formula, space group, functional, remark, magnetization M [μ_B/atom]
monoclinic Fe4O12Sm3Th, Pm, hybrid DFT (HSE06), 4f moments left out, 0.0
monoclinic Br4H4NP, C2/m, r2SCAN+D4, -, 0.0
rhombohedral BrCdI, R-3, DFT-PBE, -, 0.0
hexagonal BeSb2Zr6, P-62m, DFT (r2SCAN), -, 0.0
tetragonal BaNaO6Os2, P4/mmm, DFT (r2SCAN), -, 0.0
cubic Co2TaTi, Fm-3m, DFT-PBE, -, 0.0
hexagonal Fe3Ga2Sc3Se12, P63, DFT (r2SCAN), the magnetic order is undecided, 0.2
hexagonal Cl9Fe2Tl3, P63mc, r2SCAN+U+rVV10, -, 0.0
orthorhombic MgN4TiV2, Pmma, DFT (r2SCAN), -, 0.0
Ce2Ni3Si5, Ibam, DFT (r2SCAN), -, 0.0
melilite-type Ba2MnO7Si2, -, r2SCAN+U, the magnetic order is undecided, 0.0
tetragonal CdSnTe4Tl2, I-42m, DFT-PBE, -, 0.0
monoclinic AuCsSe3, C2/c, DFT-PBE, -, 0.0
tetragonal AlRe2, I4/mmm, DFT-PBE, -, 0.0
orthorhombic KOH·H2O, Cmc21, r2SCAN+rVV10, -, 0.0
monoclinic BiCaSc3Te4, P2/m, DFT (r2SCAN), -, 0.0
monoclinic Cl5MgMn3N, P21/m, r2SCAN+U+rVV10, -, 0.0
chalcopyrite CuGaS2, -, DFT (r2SCAN), -, 0.0
CuAl2O4, I41/amd, DFT (r2SCAN), -, 0.0
hexagonal BeDyRh, P63/mmc, DFT-PBE, 4f moments left out, 0.0
triclinic Br3INb, P-1, r2SCAN+rVV10, -, 0.0
LiTiIn2, P4/mmm, DFT (r2SCAN), -, 0.1
ScIrGa2, Cmcm, DFT (r2SCAN), -, 0.0
orthorhombic BiLuO6Te, P21212, DFT-PBE, -, 0.0